Calculated properties

WSi₂ (C11b) (211) twin boundary with Cl on W sites (one solute atom per 0.85 nm²) was studied in RPBE (remark: not checked against measurements; the solute relaxes over 1 Å off that site), where its energy of the solute at its most stable segregation site minus that on a substitutional site in bulk WSi₂ equals -2.07 eV.